Computed values

Crystal & System & Theory & Remark & In 1s XPS binding energy shift (initial-state approximation) referenced to the mean of all In sites in the defect-free film [eV] & Initial-state ΔBE(In 1s) vs. the same atom without the defect [eV] \\
\hline
amorphous InGaZnO₄ with a low mass density of 4.75 g cm⁻³ & In atom (bonded to 5 O; 3.64 Å from the defect) at an O vacancy holding one H (charge +1; as H on metal; the missing O was bonded to 3 In; nearest metals In at 1.9 Å, In at 2.1 Å, In at 2.1 Å, Zn at 3.2 Å and Zn at 3.4 Å) & r²SCAN & not checked against measurements; a learned potential made the glass; without the cell's charged background, about 0.2 eV higher per unit of positive charge; with the core hole its sign may differ & 0.24 & 0.32 \\